Ru2CuAl6 (C2/m) by r²SCAN => shortest bond length from Al to its first coordination sphere 2.551 angstrom, d_max from Al to its first coordination shell 3.173 angstrom
Ag3Rh3Ir6Al4 (Cm) by r²SCAN => shortest bond length from Al to its first coordination sphere 2.490 angstrom, d_max from Al to its first coordination shell 3.151 angstrom
TaAlSi (P2₁/m) by r²SCAN => shortest bond length from Al to its first coordination sphere 2.587 angstrom, d_max from Al to its first coordination shell 3.141 angstrom
ordered ZnGa₀.₅Al₀.₅ (C2/m) by r²SCAN => shortest bond length from Al to its first coordination sphere 2.737 angstrom, d_max from Al to its first coordination shell 2.839 angstrom